Calculated properties

An interstitial Mg atom in aluminum nitride (neutral) was studied in HSE, where its distance between Mg and its nearest Al neighbour equals 2.28 Å, its Mg–Al stretching force constant for the nearest Al atom equals 10.8 eV/Å², its d(Mg–Al) for the 2nd–5th nearest Al atoms equals 2.47 Å and its k_stretch(Mg–Al) for the 2nd–5th closest Al atoms to Mg equals 6.9 eV/Å².